DFT results

| formula | space group | case | functional | remark | result |
|---|---|---|---|---|---|
| OH⁻-mediated Al–N bond scission in the AlN model cluster Al(OH)F(H2O)-NHAl(OH)2(H2O) in water | - | with 3 extra water molecules treated explicitly, 1 mol L⁻¹ etchant, via hydrolysis | ωB97M-V/SMD//B3LYP-D4 | this method missed its lab check; the metal has fewer neighbors than in many solids, so may react far more easily than its film; the metal may hold too few waters; ωB97M-V's barriers on metals are below measured ones; forms with a further bridge, which can be much lower, were left out | largest free energy barrier at 25 °C measured from the reactants or any preceding minimum 46.4 kJ mol⁻¹; common logarithm of the transition-state theory (TST) rate per bond per second in 1 molar etchant at 25 °C 4.7 |
| reaction Ni(Me-amd)2* → Ni(Me-amd)* + Me-amd* on Al/Ni-terminated NiAl(110) precovered with 5.5 C2H5 per nm² | - | 1.64 nm² cell, Me-amd: N,N'-dimethylacetamidinate | r²SCAN+rVV10//rev-vdW-DF2 | the same calculation in rev-vdW-DF2 missed its lab check on clean surfaces' barriers; the layer rearranges into a lower form than its reference; the barrier may be far too high, as the path may not begin at the reactant's lowest pose; counts from the reactant's rearranged layer; the top may be too high, as its layer is in a higher form than the reactant's; the search may have missed a lower arrangement of the layer; the barrier may be far too high, as the top wasn't joined to the reactant; getting through the layer probably has a higher barrier; no saddle, as the path falls straight to the products | activation energy along the proposed path, from the adsorbed reactant 0.48 eV |
| the reaction CH3CH2I* → CH3CHI* + H* on Ru(0001) precovered with 4.9 I per nm² | - | 1.02 nm² cell | harmonic transition-state theory on RPBE//rev-vdW-DF2 | the reactant is unbound in this method, so this means little | log₁₀ of the forward rate constant kf (s⁻¹) at 200 °C -2.6; log₁₀ of the forward rate constant kf (s⁻¹) at 300 °C 0.0; log₁₀ of the forward rate constant kf (s⁻¹) at 400 °C 1.8 |
| aqueous speciation reaction [CrO2(OH)2] + C2H4O2 = [CrO3(C2H4O2)] + H2O | - | ligand, in any protonation state: acetate | r²SCAN-D4/SMD//B3LYP-D4 with no outer waters | not checked against measurements, and ωB97M-V/SMD's mean absolute error on binding constants is 9.3 log units | log10(Keq) at T = 25 °C -4.2 |
| amorphous Ga-Zn mixed oxide with a molar Ga-to-Zn ratio of 5:1 | - | O atom (neighbours Ga at 1.85 Å (which has 4 O), Ga at 1.94 Å (5 O), Zn at 2.08 Å (4 O); 2.45 Å from the defect) at interstitial H (charge -1; as H on metal; nearest metals Ga at 1.6 Å, Zn at 1.9 Å, Ga at 3.0 Å, Ga at 3.2 Å and Ga at 3.2 Å) | r²SCAN ΔSCF | not checked against measurements; a learned potential made the glass; usually not the lowest form at this charge; without the cell's charged background, about 0.2 eV higher per unit of positive charge | O 1s core-level binding energy shift relative to the O average in the defect-free film -0.63 eV |
| diamond-cubic Ge | Fd-3m | B on Ge's site next to interstitial F, at the measured lattice, charge 0, Cs symmetry, local vibrational mode: the 4th highest of 4 | r2SCAN | - | harmonic vibrational frequency shift on substituting ¹⁰B for the defect's ¹¹B 4.7 cm⁻¹ |
| diffusion of the Si vacancy along the coincidence interface of tetragonal MoSi2(110) with TiN(001) | - | coincidence-site match of 6:12 surface cells, θ = 1.7°, TiN strain 2.7%, -3.8% | r2SCAN | this method missed its lab check; an idealized interface | migration barrier in the easiest direction minus the bulk's, plus the segregation energy -1.39 eV |
| H-covered diamond(111) | - | reaction NH2(g) + H* → NH3(g) (abstraction by a radical) at a surface C atom, 0.88 nm² cell | r²SCAN+rVV10 | this method missed its lab check on barriers | transition-state energy relative to the adsorbed state 0.11 eV; TS energy vs. separated reactants -0.07 eV; reverse barrier from the adsorbed products 0.58 eV; ΔE‡_overall, largest rise from any state to a subsequent one, desorption step included 0.24 eV |